Calculated properties

At the r2SCAN-L level, monoclinic ScRhCoSi2 [No. 5] (+1% axial strain in the [100] direction) shows a calculated band gap of 0.0 eV.
At the r2SCAN+rVV10 level, orthorhombic Au2Cu3NiIn2 [No. 38] shows a density of states within about 0.2 eV of the Fermi level of 0.356 states/eV per atom.
According to LAK, tetragonal Sr2TeSe2 [No. 139] (under 1 GPa) has an electron effective mass of 0.34 electron masses.
At the MACE-MPA-0+D3(BJ) (machine-learned potential) level, rhombohedral Mg2ZrPbO6 [No. 146] (+3% biaxial strain parallel to (0001)) shows an energy relative to the unstrained cell of 18.95 meV/atom and a mean in-plane stress, positive in tension of 8.222 GPa.
At the r²SCAN level, Sc6Ru3Zn3BC2 [C2/m] shows a volume of 16 Å³ per atom.
At the r²SCAN level, tetragonal Ti3Ru2Fe [No. 123] shows a formation energy of -0.6 eV per atom.
At the r²SCAN level, tetragonal CaAgTe2 [No. 123] shows a density of states within about 0.2 eV of the Fermi level of 0.491 states/eV per atom and a mean Fermi velocity of 5.255 10⁵ m/s.
At the mTASK level, PbAl2ZrO6 [R32] shows a hole mass (harmonic mean over directions) of 1.324 m_e.
According to r2SCAN+D3(BJ), monoclinic C6H7N3O3 [No. 14] (+0.8% biaxial strain parallel to (001)) has a lattice constant a of 9.099 Å, a lattice constant b of 11.31 Å, a lattice constant c of 6.588 Å, a density of 1.659 g/cm³, a mean distance to the nearest neighbour of 1.130 Å and a shortest distance from N to its first shell of neighbours of 1.028 Å.
At the LDA level, Na2HCl [P4/mmm] shows a lowest optical phonon at the zone centre (negative if imaginary) of -57.75 cm⁻¹.
According to r²SCAN, cubic Fe [No. 225] has a magnetic moment of 2.8 μB per atom. Measurements on Fe (α, bcc) find a saturation moment per atom of 2.2 μB (low temperature).
According to PBEsol, Sn2BiSbS5 [Cmc21] has a volume of 25 Å³ per atom.
At the rSCAN level, SrPdAs2O6 [R3m] shows a calculated smallest direct gap of 1.178 eV.
According to r²SCAN, trigonal Cs2MoF6 [No. 164] (remark: doubtful: two programs disagree under PBEsol) has an extinction coefficient at 193 nm of 0.193.
According to LDA, cubic Sr2ScBiO6 [No. 225] has a calculated smallest direct gap of 2.354 eV.
At the PBEsol level, tetragonal Na4TaNb3N8 [No. 81] shows an onset of strong absorption (10 per μm) of 2.781 eV, a reflectance at 589 nm of 24.77 %, a refractive index at 589 nm of 2.982, an extinction coefficient at 589 nm of 0.000, a refractive index at 193 nm of 1.849 and an extinction coefficient at 193 nm of 1.599.
According to r²SCAN, tetragonal V2Ru3 [No. 139] has a lattice constant a of 2.987 Å, a lattice constant c of 15.27 Å, a density of 9.874 g/cm³ and a mean distance to the nearest neighbour of 2.502 Å.
At the evGW0@PBEsol level, cubic ZrS2 [No. 227] shows a calculated band gap of 1.5 eV. As measured, ZrS2 (phase not stated) has a band gap of 1.7 eV (bulk).
According to PET-OMAD-S (machine-learned potential), MgBe3Se4 [P-43m] (remark: without LO-TO splitting) has a highest zone-center phonon of 540 cm⁻¹.
According to r²SCAN, tetragonal Ag2MgSiO4 [No. 82] has a median energy of the optical transitions of 8.387 eV.
According to r2SCAN+rVV10, monoclinic MgZn2Cl6 [No. 12] (-2.25% biaxial strain parallel to (001)) (remark: doubtful) has an electron effective mass of 0.45 electron masses.
According to r²SCAN, trigonal CaFeTeO6 [No. 149] (up-up-down magnetic order) has a magnetic moment of 0.1 μB per atom.
At the HSE06 level, spinel ZnGa2O4 shows a calculated band gap of 4.3 eV.
At the r2SCAN+SOC level, monoclinic Sr2Au2InGa5 [No. 5] shows a formation energy of -0.6 eV per atom.